a-InZnO (In:Zn = 2:1), O atom (bonded to 2 In and 2 Zn; 3.80 Å from the defect) at an O vacancy holding two H (charge +2; as one H on metal and a hydroxyl; the missing O was bonded to 4 In; nearest metals In at 1.9 Å, In at 2.0 Å, In at 2.4 Å, In at 2.6 Å and In at 3.3 Å) by HSE06 on r²SCAN geometries (remark: such values missed their lab check; a learned potential made the glass; includes a lasting rearrangement of the glass) -> quadrupole coupling C_Q of ¹⁷O -3.06 MHz
zinc-blende SiGe (F-43m), Zn on Si's site, an ordered alloy, charge 0, spin 1, about C3v symmetry, nucleus: Si with 4 Ge at 2.40 to 2.41 Å, 2.4 Å from the atom with the most spin, mean of 6 alike by DD-PBE0 on HSE06 geometries (remark: probably depends on the cell's size; the isotropic part lacks core polarization) -> isotropic ²⁹Si hyperfine coupling a -1.12 MHz, axial ²⁹Si hyperfine coupling b (A∥ = a + 2b) -1.82 MHz
cubic Sc2O3 (Ia-3), interstitial C by G0W0@r²SCAN + r²SCAN relaxation energies (remark: a lower state may be missing; the host's gap may be too narrow; not converged with the cell's size; not checked against measurements) -> transition level above valence band (-1/-2) 4.68 eV
α-cristobalite SiO$_{2}$(101) surface with a single-silanol density of 4.9 nm⁻², reaction O-SnMe(NMe2)2* + O3 → O-Sn(NMe2)2(OOOMe)* (oxidant's insertion; following O-H* + SnMe(NMe2)3 → O-SnMe(NMe2)2* + HNMe2; the grafted Sn is bonded to one O of the surface), cell cross-section 1.63 nm² parallel to the surface by HSE06-D3(BJ)//r²SCAN+rVV10 (remark: not checked against measurements; the surface has already gained unpaired spins) -> adsorption energy before reaction (negative if bound) -0.81 eV
ordered Hf$_{0.5}$Zr$_{0.5}$O$_{2}$ (Cmmm), $\mathrm{In_{Zr}}$ by DFT-HSE06 -> displacement of the In atom from the lattice site (charge +1) 0.19 Å
a-InGaZnO (In:Ga:Zn = 1:1:4), O atom (bonded to 1 In, 1 Ga and 3 Zn; to 1 In, 1 Ga and 2 Zn without the defect; 3.49 Å from the defect) at interstitial H (charge +1; as a hydroxyl; nearest metals Zn at 2.4 Å, Zn at 2.4 Å, Zn at 2.5 Å, Zn at 2.7 Å and In at 2.7 Å) by DFT-r2SCAN (remark: such values missed their lab check; a learned potential made the glass) -> quadrupole coupling C_Q of ¹⁷O 1.55 MHz, field-gradient asymmetry η 0.70
wurtzite AlN (P6$_{3}$mc), $\mathrm{Y_{Al}}$-$\mathrm{N_{i}}$ complex, charge +2, spin 1/2, about C1 symmetry, nucleus: Y with 6 N at 2.11 to 3.10 Å, part of the defect, 2.35 Å from the atom with the most spin by DFT-HSE06 -> net spin on the atom (in its Voronoi cell) 0.008 electrons, net s spin on the atom (in its PAW sphere) -0.001 electrons, net d spin on the atom (in its PAW sphere) 0.007 electrons, net f spin on the atom (in its PAW sphere) 0.002 electrons
anatase (TiO$_{2}$), $\mathrm{Co_{Ti}}$, N↑ − N↓ equivalent to 3 μB at q = +2 and 2 μB at q = +1, higher-lying local minimum at q = +2 by DFT-HSE06 (remark: the same atoms are lower as another defect; the host itself traps this carrier about as well) -> transition level above valence band (+2/+1) 0.60 eV, transition level below conduction band (+2/+1) 3.08 eV
a rearranged form of amorphous Si3N4 with NH2 and NH, after adsorbing 6.9 HF per nm², 1.16 nm² cell by HSE06//r²SCAN+rVV10 (remark: a rebuilt layer, which a real surface needn't reach; one patch of a glass that a learned potential made; the starting surface has a lower form) -> shift of the vacuum level from the unmodified surface (against the potential deep in the slab) 0.41 eV
monoclinic Ga$_{2}$O$_{3}$, $\mathrm{Cl_{O}}$-$\mathrm{N_{O}}$ complex, charge +1, spin 1/2, on the O site with 3 Ga at a mean 1.91 Å and the O site with 3 Ga at a mean 1.87 Å, about C1 symmetry, nucleus: O with 3 Ga at 1.80 to 1.95 Å, 2.97 Å from the atom with the most spin by DFT-HSE06 -> net p spin on the atom (in its PAW sphere) 0.016 electrons
initially bare Mo(110), then modified (added Cl: 1.2 per nm²), recoil ejection of MoCl from the surface, kick along the outward normal to the group MoCl as a whole with ligands that it shared with its neighbours, which has 10 Mo-Mo and 2 Cl-Mo bonds to the surface and whose Mo lies 1.92 Å below the highest atom, 0.84 nm² cell at 0 K, one trajectory after a recoil of 9.083 eV by r²SCAN molecular dynamics -> kinetic energy of the MoCl along the normal (at 15.28 fs) 7.99 eV, kinetic energy of the MoCl along the normal (at 31.53 fs) 6.38 eV, kinetic energy of the MoCl along the normal (at 46.52 fs) 5.06 eV, kinetic energy of the MoCl along the normal (at 66.53 fs) 3.87 eV, kinetic energy of the MoCl along the normal (at 90.99 fs) 2.68 eV, kinetic energy of the MoCl along the normal (at 116.7 fs) 1.75 eV
the gas-phase dissociative ionization e⁻ + TaCl5(AsH3) → TaCl4(AsH3) + Cl⁺ + 2 e⁻ by CCSD(T)//ωB97X-D3(BJ) (remark: not checked against measurements) -> thermochemical threshold energy at 0 K 16.55 eV
beryllium-doped wurtzite ZnO (25% of cation sites), (0001) epitaxial film, -3% biaxial strain, alloy modeled by one Zn$_{36}$Be$_{12}$O$_{48}$ SQS, polarization reversal of 48 formula units along the lowest path found without constraints by DFT-r2SCAN (remark: not checked against measurements) -> switching barrier 43.1 meV per formula unit
4H-SiC (P63mc), Pd on C's site, 4H polytype, hexagonal (h) C site, neutral, 1e20 defects/cm³ by HSE06 (partly with r²SCAN force constants) + T-matrix and Boltzmann transport (remark: the same calculation in r2SCAN missed its lab check; from a small supercell, whose images affect the defect strongly) -> mean phonon-defect scattering rate from the force-constant change alone (2 THz) 0.33 ns⁻¹, mean phonon-defect scattering rate from the force-constant change alone (3 THz) 1.9 ns⁻¹, mean phonon-defect scattering rate from the force-constant change alone (4 THz) 7.9 ns⁻¹, mean phonon-defect scattering rate from the force-constant change alone (6 THz) 130 ns⁻¹, mean phonon-defect scattering rate from the force-constant change alone (8 THz) 150 ns⁻¹, mean phonon-defect scattering rate from the force-constant change alone (12 THz) 110 ns⁻¹
wurtzite AlN with 16.7% Zn and 16.7% Hf on the cation sublattice, (0001) epitaxial film, -2% biaxial strain, alloy modeled by one Al$_{32}$Zn$_{8}$Hf$_{8}$N$_{48}$ SQS, polarization reversal of 48 formula units along the lowest path found without constraints by r²SCAN+rVV10 -> volume per cation site (at the transition state) 22.48 Å³, c/a ratio (at the transition state) 1.662, calculated band gap (at the transition state) 2.05 eV
zinc-blende GaAs, Tc on Ga's site, charge 0, atom: Ga with 4 As at 2.45 to 2.47 Å, 4.0 Å from the defect by r²SCAN ΔSCF (remark: such values missed their lab check, which had only other elements; one k-point can split like atoms by about 0.3 eV) -> core-level Ga 2p binding-energy shift (relative to the perfect crystal) -0.11 eV, initial-state part of the Ga 2p shift (relative to the perfect crystal) -0.05 eV, final-state (screening) part of the Ga 2p shift (relative to the perfect crystal) -0.06 eV
interstitial H in a non-crystalline In-Si-Zn mixed oxide (In:Si:Zn = 3:1:2 by moles of metal), charge state -1, H bonded to Zn (1.56 Å) and In (1.89 Å), closest O 2.45 Å away from H by DFT-r2SCAN (remark: a learned potential made the glass; this method's wavenumbers just missed their lab check) -> highest harmonic wavenumber of H 1938 cm-1, Bader charge of H -0.41 e
single H dopant replacing a host atom 2.2 Å under the Ti(0001) surface, vacancy formation included, H at the side of the vacancy by BEEF-vdW on rescaled rev-vdW-DF2 geometries (remark: the same calculation in rev-vdW-DF2 missed its lab check on pure metals; magnetic, but relaxed without spin; a whole plane shifted sideways, so it may depend on the slab's size; metastable, as a structure with a displaced host atom lies over 1 eV lower) -> substitution energy (H taken from gaseous ½ H2, Ti returned to solid Ti) 1.43 eV, segregation energy (from the like site 4.5 Å deep, negative if this site is favored) -0.13 eV
Nb adatom on a freestanding 2H-MoS$_{2}$ monolayer by DFT-HSE06 (remark: the same atoms are lower as another defect; not checked against measurements) -> formation energy when neutral (from bcc Nb) 4.04 eV
initially unpassivated ruthenium (10-10) surface with sulfur adsorbed to an areal density of 17.4 atoms/nm², reaction S(g) → S(surface), simulation cell with a 0.92 nm² cross-section parallel to the surface by rev-vdW-DF2//r²SCAN+rVV10 (remark: r2SCAN+rVV10 missed its lab check; a rebuilt layer, which a real surface needn't reach; r2SCAN+rVV10's magnetism here may be an artefact) -> mean reaction energy (from zero up to this coverage) -4.45 eV
gaseous GaF2(NH2), name: amidodifluorogallium by binary-encounter-Bethe (BEB) theory on G0W0 levels//ωB97X-D3(BJ) (remark: not checked against measurements) -> electron energy at the peak of the ionization cross section 104 eV
amorphous Ga-Zn oxide (Ga:Zn = 2:1), Ga atom (bonded to 4 O; 3.34 Å from the defect) at an O vacancy (charge 0; the missing O was bonded to 3 Ga; nearest metals Ga at 1.4 Å, Ga at 2.2 Å, Ga at 2.8 Å, Zn at 3.3 Å and Ga at 3.3 Å) by HSE06 on r²SCAN geometries (remark: such values missed their lab check; a learned potential made the glass) -> quadrupole coupling C_Q of ⁷¹Ga -19.2 MHz
interstitial S atom just below the stepped (211) surface of iridium, S areal density 1.4 nm⁻², energetically preferred site between 2.15 and 4.3 Å deep by r²SCAN+rVV10 on rescaled rev-vdW-DF2 geometries (remark: the same calculation in rev-vdW-DF2 missed its lab check on pure metals; metastable, as a structure with a displaced host atom lies over 1 eV lower) -> absorption energy (S taken from gaseous H2S minus H2, negative if exothermic) 4.79 eV, energy relative to S on the surface 7.41 eV
the reaction CCHCHCHCCHCHC* → CCHCHCCCHCHC* + H* on Pt(111) by rev-vdW-DF2 (remark: not checked against measurements) -> reaction energy (each species adsorbed separately) 0.01 eV
hydroxylated α-Al2O3(0001), with 15.3 bridging OH per nm², Sn atom (bonded to 2 Cl, and to O of the surface) of intact adsorbed SnCl2, coverage 0.73 per nm² by PBEsol ΔSCF on r²SCAN+rVV10 geometries (remark: not checked against measurements) -> core-level Sn 3d5/2 binding-energy shift (relative to Sn bonded to 2 Cl in gaseous SnCl2) -3.37 eV
zircon-type ZrSiO$_{4}$, $\mathrm{Sr_{Zr}}$ by r²SCAN with HSE06 band edges (remark: a further charge may be stable) -> highest stable charge 0.00 e, lowest stable charge -2 e
a-InGaO (In:Ga = 1:1), O atom (bonded to 3 In and 1 Ga; to 2 In and 1 Ga without the defect; 3.05 Å from the defect) at an O vacancy with one H 3.4 Å away (charge -1; as H on metal; the missing O was bonded to 3 In and 1 Ga; the metals nearest to the vacant site are In at 1.5 Å, In at 2.0 Å, Ga at 2.2 Å, In at 3.3 Å and Ga at 3.6 Å) by LAK on r²SCAN geometries (remark: such values missed their lab check; a learned potential made the glass; metals trap two of the electrons, and in HSE06 such forms are almost never as stable as charge +1) -> quadrupole coupling C_Q of ¹⁷O -1.97 MHz
non-crystalline HfO$_{2}$ with 6.7 F atoms per square nanometre, ligand transfer F* + CCl4 → Cl* + CFCl3, which hands Cl to a top Hf atom (originally bonded to 5 F and 1 O), simulation cell with a 1.19 nm² cross-section parallel to the surface by rev-vdW-DF2//r²SCAN+rVV10 (remark: r2SCAN+rVV10 missed its lab check on barriers; its electronic state is in doubt; one patch of a glass that a learned potential made; the barrier may be largely the molecule's release from another site; the saddle may be that of another motion; the surface is metastable, as it has a lower form) -> activation barrier (from the adsorbed state) 1.31 eV, transition-state energy (relative to the separated reactants) 0.71 eV, reverse barrier (from the adsorbed products) 1.17 eV, overall barrier (largest rise from any state to a later one, desorption included) 1.31 eV
a-InGaZnO$_{4}$ model prepared by cooling at 3 K/ps, O atom (bonded to 1 In, 1 Ga and 1 Zn; to 2 In, 1 Ga and 1 Zn without the defect; 2.44 Å from the defect) at an O vacancy (charge +2; the missing O was bonded to 1 Ga and 2 Zn; nearest metals Zn at 2.1 Å, Ga at 2.1 Å, Zn at 2.9 Å, In at 2.9 Å and Ga at 3.1 Å) by DFT-r2SCAN (remark: not checked against measurements; a learned potential made the glass; includes a lasting rearrangement of the glass; without the cell's charged background, about 0.2 eV higher per unit of positive charge; with the core hole its sign may differ) -> initial-state O 1s binding-energy shift (relative to its element's mean in the defect-free film) -0.27 eV, initial-state O 1s binding-energy shift (relative to the same atom without the defect) -0.24 eV
H occupying a subsurface interstitial site under the tetragonal MoSi$_{2}$(110) surface with mixed Mo/Si termination, H coverage 9.3 atoms/nm² (5 per cell), most weakly bound atom at its most stable subsurface site within 2.15 Å of the surface, the rest staying adsorbed by BEEF-vdW on rescaled rev-vdW-DF2 geometries (remark: the same calculation in rev-vdW-DF2 missed its lab check on pure metals; reference state: metastable, as a structure with two adatoms bonded lies lower) -> energy relative to H on the surface 1.12 eV
gaseous Pt(vtms)(CO)2, name: dicarbonyl(vinyltrimethylsilane)platinum by G0W0@ωB97X-D3(BJ)//ωB97X-D3(BJ) (remark: not checked against measurements) -> binding energy of occupied level 7 (counted from the highest, with levels of like energy grouped) 11.1 eV, binding energy of occupied level 8 (counted from the highest, with levels of like energy grouped) 11.5 eV, binding energy of occupied level 9 (counted from the highest, with levels of like energy grouped) 13.6 eV, binding energy of occupied level 10 (counted from the highest, with levels of like energy grouped) 13.7 eV, binding energy of occupied level 11 (counted from the highest, with levels of like energy grouped) 14.2 eV, binding energy of occupied level 12 (counted from the highest, with levels of like energy grouped) 14.6 eV
Ge(111):H with one H per top Ge, etch step (*Ge)3GeBr + H2O(g) → (*Ge)2GeBr(OH) + *GeH (H2O breaking the Ge-Ge back bond), simulation cell with a 1.25 nm² cross-section parallel to the surface by HSE06-D3(BJ)//r²SCAN+rVV10 (remark: not checked against measurements) -> adsorption energy before reaction (negative if bound) -0.21 eV, reaction energy (from the separated reactants to the product) 1.02 eV